{"compound": "Ca2Pb3As3O12Br", "space_group": "P63/m", "method": "MACE-MPA-0 (machine-learned potential)", "enthalpy of formation [eV per atom]": -1.87}
{"compound": "delta′-SrSiO3", "space_group": "P21/c", "system": "Ga substituting for Si (site 1 of 2), 1 in 8", "method": "DFT (PBEsol)", "net spin magnetic moment per cell [μB]": 1, "max. atomic spin moment ms [μB]": 0.228}